Simulation summary

r2SCAN meta-GGA run on tau-boride Ni20AlB14 finished: lowest plasmon frequency = 9.80 eV
HSE06 with spin–orbit coupling run on palladium sulfite (PdSO3) in P21/m, p-type carriers finished: Seebeck coefficient (1e+18 cm⁻³ doping, 300 K) = 597 μV K⁻¹, Seebeck coefficient (1e+19 cm⁻³ doping, 300 K) = 400 μV K⁻¹, Seebeck coefficient (1e+20 cm⁻³ doping, 300 K) = 210 μV K⁻¹, Seebeck coefficient (1e+21 cm⁻³ doping, 300 K) = 70 μV K⁻¹
r2SCAN meta-GGA run on ordered In0.25Ga0.75N in Cm finished: polaron-renormalized hole effective mass = 1.5 m0
r²SCAN with spin–orbit coupling run on YFe6As4 in P-6m2 finished: μ_orb of Y (spins ∥ [−0.17 −0.35 1]) = 0.000 μ_B, orbital moment per Y atom (M ∥ a) = 0.003 μ_B
r2SCAN meta-GGA run on ScTiIr in Pnma, 193Ir Mössbauer spectrum finished: Mössbauer quadrupole splitting of iridium = 4.54 mm/s, principal component of the electric field gradient at the iridium site = 28.8 ×10²¹ V/m², asymmetry parameter η of the Ir EFG tensor = 0.36
r2SCAN meta-GGA run on La4CoPt in C2/c finished: principal component of the electric field gradient at the platinum site = -7.40 ×10²¹ V/m², asymmetry parameter η of the Pt EFG tensor = 0.37
DD-RSH-CAM run on iridium(III) sulfide (Ir2S3) in Pbcn, substitutional fluorine impurity at the sulfur site, site 4c at 0 0.55 0.25 finished: ε(1+/0) − E_v = 0.81 eV, E_c − ε(1+/0) = 0.78 eV
r²SCAN with spin–orbit coupling run on Ni5Ir in C2/m finished: magnetocrystalline anisotropy K = 0.036 MJ/m³, magnetocrystalline energy = 0.0025 meV per magnetic atom
r²SCAN+rVV10 run on ZnIn2Se2S2 in P1 finished: 1D u_rms(Zn) at 298 K = 0.119 angstrom, 1D u_rms(In) at 298 K = 0.114 angstrom, 1D u_rms(Se) at 298 K = 0.110 angstrom, 1D u_rms(S) at 298 K = 0.111 angstrom
r²SCAN with HSE06 band edges run on Ge(SeO3)2 in P21/c, Sb on Ge's site, in the growth that favours it most finished: formation energy ΔE_f with the Fermi level at the center of the bandgap = 0.29 eV
HSE06 hybrid DFT run on cubic antiperovskite Ca3BiN, nitrogen vacancy (remark: further charges may be stable) finished: ε(2+/1+) − E_v = 0.37 eV, E_c − ε(2+/1+) = 0.68 eV, ε(1+/0) − E_v = 1.05 eV, E_c − ε(1+/0) = 0.00 eV
HSE06 with spin–orbit coupling run on Cu2ZnO4 in I41/amd, p-type carriers finished: Seebeck coefficient (1e+18 cm⁻³ doping, 600 K) = 859 μV K⁻¹, Seebeck coefficient (1e+19 cm⁻³ doping, 600 K) = 660 μV K⁻¹, Seebeck coefficient (1e+20 cm⁻³ doping, 600 K) = 462 μV K⁻¹, Seebeck coefficient (1e+21 cm⁻³ doping, 600 K) = 262 μV K⁻¹